First-principles data

Task: estimate the PET-OMAD-S (machine-learned potential) result for HgCd2Te3 (space group I-4m2) (ε_biax = -2.4% in the (001) plane).
Answer: frequency of the lowest Γ-point optical mode (negative values denote imaginary frequencies) 22.63 cm-1